{"formula": "ordered Ga₀.₅Al₀.₅N", "sg": "F4̄3m", "case": "C_N defect", "xc": "r²SCAN, against HSE06's band edges", "donor ionization energy [eV]": 3.29, "acceptor charge transition level referenced to the VBM [eV]": 1.44, "deepest defect level measured from the nearest band edge [eV]": 1.44, "photon energy ħω_max at the maximum of the defect emission band [eV]": 2.10, "classical capture barrier [eV]": 2.18}
{"formula": "HgZn₂Be₃Te₆", "sg": "Pmc2₁", "case": "Hᵢ defect", "xc": "r²SCAN, against HSE06's band edges", "donor ionization energy [eV]": 1.39, "acceptor charge transition level referenced to the VBM [eV]": 0.41, "deepest defect level measured from the nearest band edge [eV]": 0.41, "H⁺ interstitial formation energy at the valence band edge [eV]": 1.45}
{"formula": "Zn2SiO4-III", "sg": "Pnma", "case": "interstitial Au", "xc": "r²SCAN, against HSE06's band edges", "donor ionization energy [eV]": 1.01, "deepest defect level measured from the nearest band edge [eV]": 1.01, "acceptor charge transition level referenced to the VBM [eV]": 3.70}
{"formula": "TiGe₂O₆", "sg": "Pbcn", "case": "Fᵢ defect", "xc": "r²SCAN, against HSE06's band edges", "donor ionization energy [eV]": 1.93, "acceptor charge transition level referenced to the VBM [eV]": 2.24, "deepest defect level measured from the nearest band edge [eV]": 1.93}
{"formula": "rubidium tin bromide", "sg": "Pnma", "case": "Hᵢ defect", "xc": "r²SCAN, against HSE06's band edges", "donor ionization energy [eV]": 1.52, "acceptor charge transition level referenced to the VBM [eV]": 0.07, "deepest defect level measured from the nearest band edge [eV]": 0.07, "H⁺ interstitial formation energy at the valence band edge [eV]": 1.60}
{"formula": "calcium-ferrite-type CaGa₂O₄", "sg": "Pnma", "case": "Fᵢ defect", "xc": "r²SCAN, against HSE06's band edges", "donor ionization energy [eV]": 2.60, "acceptor charge transition level referenced to the VBM [eV]": 2.48, "deepest defect level measured from the nearest band edge [eV]": 2.48}
{"formula": "Cu₄Al₄TeS₇", "sg": "Pm", "case": "Hᵢ defect", "xc": "r²SCAN, against HSE06's band edges", "donor ionization energy [eV]": 1.65, "acceptor charge transition level referenced to the VBM [eV]": 0.74, "deepest defect level measured from the nearest band edge [eV]": 0.74, "ΔE_form(H_i, q = +1, EF = E_VBM) for a H₂ gas reservoir [eV]": 1.10}
{"formula": "ordered In₀.₂₅Al₀.₇₅Sb", "sg": "I4̄2m", "case": "Hᵢ defect", "xc": "r²SCAN, against HSE06's band edges", "donor ionization energy [eV]": 0.97, "acceptor charge transition level referenced to the VBM [eV]": 0.63, "deepest defect level measured from the nearest band edge [eV]": 0.63, "H⁺ interstitial formation energy at the valence band edge [eV]": 1.31}
{"formula": "NaCuZnTe₂", "sg": "P3m1", "case": "Hᵢ defect", "xc": "r²SCAN, against HSE06's band edges", "donor ionization energy [eV]": 0.88, "acceptor charge transition level referenced to the VBM [eV]": 0.26, "deepest defect level measured from the nearest band edge [eV]": 0.26}
{"formula": "Ge₁₁As₉", "sg": "Pnnm", "case": "In_Ge defect", "xc": "r²SCAN, against HSE06's band edges", "donor ionization energy [eV]": 1.80, "ionisation energy of the In acceptor (EA − E_VBM) [eV]": 0.47, "deepest defect level measured from the nearest band edge [eV]": 0.47}
{"formula": "orthorhombic barium metaniobate", "sg": "C222₁", "case": "Fᵢ defect", "xc": "r²SCAN, against HSE06's band edges", "donor ionization energy [eV]": 2.50, "deepest defect level measured from the nearest band edge [eV]": 1.94, "acceptor charge transition level referenced to the VBM [eV]": 1.94}
{"formula": "NaLi2BO3", "sg": "P21/m", "case": "O vacancy", "xc": "r²SCAN, against HSE06's band edges", "donor ionization energy [eV]": 2.90, "deepest defect level measured from the nearest band edge [eV]": 2.90}
{"formula": "SrAcAlTiO6", "sg": "F-43m", "case": "interstitial Au", "xc": "r²SCAN, against HSE06's band edges", "donor ionization energy [eV]": 0.82, "acceptor charge transition level referenced to the VBM [eV]": 3.68, "deepest defect level measured from the nearest band edge [eV]": 2.25}
{"formula": "LuSeI", "sg": "Pmmn", "case": "As_Se defect", "xc": "r²SCAN+rVV10, against HSE06's band edges", "remark": "relaxed again to a c axis 12% shorter than its try's", "donor ionization energy [eV]": 2.59, "acceptor charge transition level referenced to the VBM [eV]": 0.93, "deepest defect level measured from the nearest band edge [eV]": 0.93, "acceptor-related emission peak energy [eV]": 1.54, "classical capture barrier [eV]": 1.18}
{"formula": "Al₂TeO₆", "sg": "P321", "case": "Fᵢ defect", "xc": "r²SCAN, against HSE06's band edges", "donor ionization energy [eV]": 2.70, "deepest defect level measured from the nearest band edge [eV]": 2.37, "acceptor charge transition level referenced to the VBM [eV]": 2.37}
{"formula": "Li3CuS2", "sg": "Ibam", "case": "Ni on Cu's site", "xc": "r²SCAN, against HSE06's band edges", "donor ionization energy [eV]": 2.22, "deepest defect level measured from the nearest band edge [eV]": 0.92, "acceptor charge transition level referenced to the VBM [eV]": 2.17, "classical capture barrier [eV]": 1.74, "acceptor-related emission peak energy [eV]": 1.74}
{"formula": "GeSi13C14", "sg": "Pmm2", "case": "C vacancy", "xc": "r²SCAN+rVV10, against HSE06's band edges", "donor ionization energy [eV]": 0.36, "deepest defect level measured from the nearest band edge [eV]": 0.63}
{"formula": "Tl2ThI6", "sg": "C2/c", "case": "Te on I's site", "xc": "r²SCAN+rVV10, against HSE06's band edges", "donor ionization energy [eV]": 1.80, "dopant acceptor ionisation energy from the valence-band edge [eV]": 1.10, "deepest defect level measured from the nearest band edge [eV]": 1.10}
{"formula": "TlIn(BO3)2", "sg": "R-3", "case": "N on O's site", "xc": "r²SCAN, against HSE06's band edges", "donor ionization energy [eV]": 3.02, "acceptor charge transition level referenced to the VBM [eV]": 2.30, "deepest defect level measured from the nearest band edge [eV]": 0.90}
{"formula": "Ag₂MgSnO₄", "sg": "C2/c", "case": "Pd_Ag defect", "xc": "r²SCAN+rVV10, against HSE06's band edges", "donor ionization energy [eV]": 1.44, "acceptor charge transition level referenced to the VBM [eV]": 1.84, "deepest defect level measured from the nearest band edge [eV]": 0.76, "acceptor-related emission peak energy [eV]": 1.26, "classical capture barrier [eV]": 2.16}
{"formula": "B14As3P11", "sg": "P3m1", "case": "interstitial H", "xc": "r²SCAN+rVV10, against HSE06's band edges", "donor ionization energy [eV]": 1.05, "acceptor charge transition level referenced to the VBM [eV]": 0.28, "deepest defect level measured from the nearest band edge [eV]": 0.28, "H⁺ interstitial formation energy at the valence band edge [eV]": 3.00}
{"formula": "CaB2O4", "sg": "P63", "case": "interstitial Ag", "xc": "r²SCAN, against HSE06's band edges", "donor ionization energy [eV]": 2.03, "acceptor charge transition level referenced to the VBM [eV]": 5.93, "deepest defect level measured from the nearest band edge [eV]": 2.03}
{"formula": "beryllium phosphate", "sg": "C2/c", "case": "Auᵢ defect", "xc": "r²SCAN, against HSE06's band edges", "donor ionization energy [eV]": 3.80, "acceptor charge transition level referenced to the VBM [eV]": 4.80, "deepest defect level measured from the nearest band edge [eV]": 3.80}
{"formula": "ordered Ga₀.₇₅Al₀.₂₅N", "sg": "Pmn2₁", "case": "F_N defect", "xc": "r²SCAN, against HSE06's band edges", "donor ionization energy [eV]": 1.06, "deepest-level depth for F [eV]": 1.06}
{"formula": "Cd₅Al₄S₁₁", "sg": "C2", "case": "P_S defect", "xc": "r²SCAN+rVV10, against HSE06's band edges", "donor ionization energy [eV]": 2.17, "acceptor charge transition level referenced to the VBM [eV]": 1.96, "deepest defect level measured from the nearest band edge [eV]": 1.31, "acceptor-related emission peak energy [eV]": 1.34, "classical capture barrier [eV]": 0.73}
{"formula": "CsWO₃F", "sg": "P6̄", "case": "Vac_Cs defect", "xc": "r²SCAN, against HSE06's band edges", "donor ionization energy [eV]": 3.45, "acceptor charge transition level referenced to the VBM [eV]": 0.91, "deepest defect level measured from the nearest band edge [eV]": 0.91}
{"formula": "zircon-type yttrium orthovanadate", "case": "Zr_Y defect", "xc": "r²SCAN+rVV10, against HSE06's band edges", "donor ionization energy [eV]": 0.89, "deepest defect level measured from the nearest band edge [eV]": 0.89}
{"formula": "YAgS₂", "sg": "Pnma", "case": "P_S defect", "xc": "r²SCAN, against HSE06's band edges", "donor ionization energy [eV]": 2.65, "acceptor charge transition level referenced to the VBM [eV]": 0.78, "deepest defect level measured from the nearest band edge [eV]": 0.78, "photon energy ħω_max at the maximum of the defect emission band [eV]": 1.91, "classical capture barrier [eV]": 1.98}
{"formula": "ZnWN₂", "sg": "P6₃/mmc", "case": "Hᵢ defect", "xc": "a hydrogen-like model (on r²SCAN's band mass)", "remark": "a hydrogen-like estimate", "donor ionization energy [eV]": 0.01, "deepest defect level measured from the nearest band edge [eV]": 0.01}
{"formula": "π-tin selenide", "sg": "P2₁3", "case": "Hᵢ defect", "xc": "r²SCAN+rVV10, against HSE06's band edges", "donor ionization energy [eV]": 0.68, "acceptor charge transition level referenced to the VBM [eV]": 0.93, "deepest defect level measured from the nearest band edge [eV]": 0.68, "H⁺ interstitial formation energy at the valence band edge [eV]": 0.73}
{"formula": "ZrMo2O8", "sg": "Pmn21", "case": "interstitial K", "xc": "r²SCAN, against HSE06's band edges", "donor ionization energy [eV]": 0.71, "deepest defect level measured from the nearest band edge [eV]": 0.71}
{"formula": "Ta2O5", "sg": "P4/nmm", "case": "Zr on Ta's site", "xc": "r²SCAN, against HSE06's band edges", "donor ionization energy [eV]": 3.27, "acceptor charge transition level referenced to the VBM [eV]": 1.25, "deepest defect level measured from the nearest band edge [eV]": 1.25}